Computed values

Mg2SrN2 (P-3m1, No. 164) by r²SCAN+U, scaled to measurement → energy of Mn²⁺'s emission from r2SCAN+U 2.02 eV